α-cristobalite SiO2 (101) with silanol number αOH = 4.9 nm⁻² (single silanols), C atom (in a molecule with no bond to the surface; bonded to H and 2 N; C-N 1.32 to 1.36 Å) of intact adsorbed 1,2,4-triazole, adsorbate coverage of 0.61 per nm² | r²SCAN ΔSCF on r²SCAN+rVV10 geometries (remark: its lab check passed, but had no case like this) | C 1s BE (vs. E_vac of the adsorbate-free surface, one-point calibration to experiment) 292.54 eV